r2SCAN meta-GGA predicts that LiAg2VS3Se (Cm, #8) has a frequency of the lowest Γ-point optical mode (negative values denote imaginary frequencies) of 40.76 cm-1.
r2SCAN meta-GGA gives Cu2CdSnSe4 (Fmm2) a relative energy vs. I-4 ordering of -4.008 meV per atom.